Computed values

We ran r2SCAN meta-GGA on rhombohedral sodium azide (starting from the R3m structure) and found that its energy relative to the R-3m structure is -0.13 meV/atom.